* gaseous Hf(SiH3)(NMe2)3⁻, doublet, anion of: tris(dimethylamido)(silyl)hafnium: ωB97X-D3(BJ) (remark: the ion is at best metastable) Hf–Si interatomic distance 2.714 Å, smallest hafnium–nitrogen internuclear separation (central atom to ligand) 2.078 Å, max. central atom-ligand distance d(Hf-N) 2.100 Å, narrowest N–Hf–N angle 105 degrees, max. bond angle N-Hf-N 109 degrees, smallest nitrogen–hafnium–silicon angle 95 degrees